Q: What does rigid-ion Morse (force field) give for Ba3Ti2SnO9 in Cmmm (-1.2% uniaxial strain along [100])?
A: The elastic strain energy is 1.471 meV/atom and the σ (uniaxial, tension positive) is -3.006 GPa.